Compound	Space group	Functional	Result
C15H19BBr2Fe	P-1	r2SCAN+rVV10	C–H nearest-neighbor distance 1.08 Å; smallest carbon–carbon separation d_min 1.42 Å; B–C nearest-neighbor distance 1.50 Å; B–Br nearest-neighbor distance 1.93 Å; Fe–C nearest-neighbor distance 2.03 Å
ReO₃Cl	P2₁/c, no. 14	r2SCAN+rVV10	energy separation between the two highest valence bands 0.00 eV
TaWTeSe₃	Pm, no. 6	r2SCAN+rVV10	shear modulus μ 31.7 GPa; Young's modulus 77.3 GPa; transverse contraction ratio 0.22; density 8.87 g/cc; modulus of hydrostatic compression 35.5 GPa; universal anisotropy index A^U 4.4
Rb3K5Cl8	R-3m	r2SCAN+rVV10	electron density-of-states effective mass 0.44 m0; 300 K effective density of conduction-band states NC 7.3e+18 cm^-3; energy separation to the next conduction band 0.97 eV; effective hole mass 3.7 m0; valence-band density-of-states effective mass 6.9 m0; Nv at room temperature 4.6e+20 cm^-3